PBEsol gives Ta2Ga (space group I4/mmm) a resistivity from phonons at 300 K (in the basal plane) of 43.45 μΩ cm, a resistivity from phonons at 300 K (along c) of 25.97 μΩ cm, an electron-phonon coupling constant λ of 0.467 and an electrons' mean free path at 300 K of 3.495 nm. PBEsol gives Ti6ZnTe2 (space group P-62m) (remark: doubtful) a resistivity from phonons at 300 K (in the basal plane) of 193.8 μΩ cm, a resistivity from phonons at 300 K (along c) of 103.1 μΩ cm, an electron-phonon coupling constant λ of 0.390 and an electrons' mean free path at 300 K of 2.788 nm. r²SCAN predicts that ScZn2Ge (space group P4/mmm) has a resistivity from phonons at 300 K (in the basal plane) of 9.217 μΩ cm, a resistivity from phonons at 300 K (along c) of 12.11 μΩ cm, an electron-phonon coupling constant λ of 0.295 and an electrons' mean free path at 300 K of 13.70 nm. r²SCAN gives Cu2SnSiP4 (space group I-4) a resistivity from phonons at 300 K (in the basal plane) of 33.60 μΩ cm, a resistivity from phonons at 300 K (along c) of 29.65 μΩ cm, an electron-phonon coupling constant λ of 0.422 and an electrons' mean free path at 300 K of 6.824 nm.